C2N4O4Se3 (C2/c)
functional: r²SCAN+D3(BJ)
atomic volume: 16 Å³/atom

Ba₂FePbO₆ (Fm3̄m), at 12 GPa
functional: r2SCAN
remark: not the ground state
atomic volume: 13 Å³/atom

HgCd3S4 (R3m)
functional: r2SCAN
atomic volume: 26 Å³/atom

Sr₃Ta₂TiO₉ (P3̄m1), -0.8% uniaxial strain along [11-20]
functional: r2SCAN
atomic volume: 13 Å³/atom

W₂TiVO₈ (Cmmm)
functional: PET-OMat-S (machine-learned potential)
remark: not the ground state; doubtful: it relaxed to a cell whose proportions differ from the given one's by over 8%
atomic volume: 12 Å³/atom

Pd₇Cd (Fm3̄m)
functional: OFR2
atomic volume: 15 Å³/atom

LiLa2AuO2Se2 (P-4m2)
functional: MACE-MPA-0+D3(BJ) (machine-learned potential)
atomic volume: 19 Å³/atom

TiNb₂Ru₄Al (R3̄m), +2% biaxial strain in the (0001) plane
functional: SevenNet-0 (machine-learned potential)
atomic volume: 15 Å³/atom